{"compound": "FeIrNi2", "space_group": "Pmm2", "system": "at 12 GPa", "method": "r2SCAN", "density of states N(E) averaged over approximately EF ± 0.2 eV [states/eV per atom]": 0.698, "spin polarization P close to the Fermi level [%]": -1.05, "maximum site-projected spin moment [μ_B]": 3.164}
{"compound": "B2 TiCo", "space_group": "Pm-3m", "method": "BLYP", "density of states N(E) averaged over approximately EF ± 0.2 eV [states/eV per atom]": 0.989, "avg. Fermi velocity vF [10⁵ m/s]": 3.169, "spin polarization P close to the Fermi level [%]": 33.97, "maximum site-projected spin moment [μ_B]": 0.895}
{"compound": "cubic Mo-Ni compound Mo3Ni", "space_group": "Pm-3m", "method": "PBE", "density of states N(E) averaged over approximately EF ± 0.2 eV [states/eV per atom]": 0.811, "avg. Fermi velocity vF [10⁵ m/s]": 5.382}
{"compound": "cubic Sr-Pb compound SrPb3", "space_group": "Pm-3m", "system": "under biaxial strain of +2% in the (111) plane", "method": "SCAN", "density of states N(E) averaged over approximately EF ± 0.2 eV [states/eV per atom]": 0.338, "energy difference ΔE with respect to the unstrained lattice [meV per atom]": 5.932, "average in-plane normal stress (+ tensile, − compressive) [GPa]": 1.420}
{"compound": "Ni2PF", "space_group": "R-3m", "method": "PBEsol", "density of states N(E) averaged over approximately EF ± 0.2 eV [states/eV per atom]": 0.374, "avg. Fermi velocity vF [10⁵ m/s]": 2.437}
{"compound": "GeSiCSn", "space_group": "P3m1", "method": "LAK", "density of states N(E) averaged over approximately EF ± 0.2 eV [states/eV per atom]": 0.019}
{"compound": "Al", "space_group": "I41/amd", "method": "SCAN", "density of states N(E) averaged over approximately EF ± 0.2 eV [states/eV per atom]": 0.473, "avg. Fermi velocity vF [10⁵ m/s]": 14.44}
{"compound": "tetragonal indium bismuth fluoride (In2BiF)", "space_group": "P4/nmm", "system": "-2.4% biaxial strain in (001), no Poisson relaxation", "method": "LDA", "density of states N(E) averaged over approximately EF ± 0.2 eV [states/eV per atom]": 0.263, "energy difference ΔE with respect to the unstrained lattice [meV per atom]": 7.361, "average in-plane normal stress (+ tensile, − compressive) [GPa]": -2.035}
{"compound": "rhombohedral HfZrCN", "space_group": "R3m", "system": "under biaxial strain of -0.8% in the (0001) plane", "method": "PBEsol", "density of states N(E) averaged over approximately EF ± 0.2 eV [states/eV per atom]": 0.240, "avg. Fermi velocity vF [10⁵ m/s]": 8.566, "energy difference ΔE with respect to the unstrained lattice [meV per atom]": 2.693, "average in-plane normal stress (+ tensile, − compressive) [GPa]": -4.454}
{"compound": "Nb2Se3S", "system": "nanosheet, in-plane strain: +2.25%, biaxial", "method": "PBEsol", "density of states N(E) averaged over approximately EF ± 0.2 eV [states/eV per atom]": 0.800, "energy difference ΔE with respect to the unstrained lattice [meV per atom]": 12.50, "average in-plane stress (tensile positive) [N/m]": 2.751}
{"compound": "CoB", "space_group": "Pnma", "system": "at 2.5 GPa", "method": "PBEsol", "remark": "doubtful", "density of states N(E) averaged over approximately EF ± 0.2 eV [states/eV per atom]": 0.186}
{"compound": "tetragonal indium gold oxide (InAuO)", "space_group": "P4/mmm", "method": "PBE+D4", "density of states N(E) averaged over approximately EF ± 0.2 eV [states/eV per atom]": 0.321, "avg. Fermi velocity vF [10⁵ m/s]": 5.151}